First-principles data

compound  symmetry  case  method  remark  result
TiWSi4  F222  neutral W vacancy, 36-atom cell  r²SCAN  -  electronic density of states near the Fermi level (within about 0.4 eV) 0.314 states/eV per atom
TaN (tantalum(III) nitride)  P-6m2  Hf substituting for Ta, biaxial ε_∥ = -2.4% on (0001), 25% Hf  GGA-PBE  -  electronic density of states near the Fermi level (within about 0.4 eV) 0.325 states/eV per atom
MnCoP  Pnma  -  PBE+D2  -  electronic density of states near the Fermi level (within about 0.4 eV) 0.512 states/eV per atom; spin polarization near the Fermi level -16.65 %; largest local spin magnetic moment μ_spin 2.528 Bohr magnetons
AuCuSn2  P-3m1  Hg substituting for Au, dopant: Hg, 16.7%  GGA-PBEsol  doubtful: differences from other cells or methods may come from unequal k-meshes, smearings or other settings  electronic density of states near the Fermi level (within about 0.4 eV) 0.354 states/eV per atom
HfZrN2  P-6m2  -  GGA-PBEsol  -  electronic density of states near the Fermi level (within about 0.4 eV) 0.256 states/eV per atom
alpha-germanium  -  -  WC+SOC  -  electronic density of states near the Fermi level (within about 0.4 eV) 0.045 states/eV per atom
Zr3CN2  P-1  -  LDA  -  electronic density of states near the Fermi level (within about 0.4 eV) 0.281 states/eV per atom
NbFeCo3Cu3  P-4m2  Zn substituting for Co (next to 4 Co, 4 Cu and 4 Nb), 16.7% Zn  GGA-PBE  -  electronic density of states near the Fermi level (within about 0.4 eV) 0.890 states/eV per atom; spin polarization near the Fermi level -30.39 %; net spin magnetic moment per cell 7.901 Bohr magnetons; largest local spin magnetic moment μ_spin 2.761 Bohr magnetons
ZrTi2TaSi8  Pmm2  Sb substituting for Si (site 4 of 8), 12.5% Sb  SCAN  -  electronic density of states near the Fermi level (within about 0.4 eV) 0.438 states/eV per atom
hcp Cu  P63/mmc  under +2% of biaxial strain in the (0001) plane  GGA-PBEsol  -  electronic density of states near the Fermi level (within about 0.4 eV) 0.318 states/eV per atom
Zr2AlN MAX phase  -  Ge substituting for Al, dopant: Ge, 25%  AM05  -  electronic density of states near the Fermi level (within about 0.4 eV) 0.390 states/eV per atom
cobalt pentlandite (Co9S8)  -  -  r²SCAN+rVV10  -  electronic density of states near the Fermi level (within about 0.4 eV) 0.410 states/eV per atom